DFT results

| Formula | Symmetry | Case | Functional | Result | measured |
|---|---|---|---|---|---|
| Heusler Rh2MnGe | - | - | r²SCAN | magnetic moment 1.25 μB/atom | saturation moment per atom = 1.07 μB (L21, spontaneous magnetisation at 4.2 or 5 K) |
| strontium nickel silicide SrNiSi3 | I4mm, No. 107 | - | GGA-PBEsol | magnetic moment 0.00 μB/atom | - |
| alpha-Sr2VO4 | I4/mmm, No. 139 | - | r2SCAN, for the best-conducting or the mean polarisation | lowest plasmon excitation energy (polarization-averaged or polarized along the best-conducting direction) 1.22 eV | - |
| vanadium nickel phosphide VNi2P3 | Pnma, No. 62 | (010)-oriented surface, spin-restricted | r²SCAN | E_surf 0.92 J m⁻² | - |